Simulation summary

Calculations on RuSi2 in I4/mmm with AM05 yield an electronic density of states near the Fermi level (within about 0.2 eV) of 0.628 states/eV per atom and a ⟨v<sub>F</sub>⟩ of 4.827 10⁵ m/s.
With r2SCAN, we obtain for Nb1 S2 Se2 W1 in P3m1 (+2% biaxial strain in the (0001) plane) an electronic density of states near the Fermi level (within about 0.2 eV) of 0.468 states/eV per atom.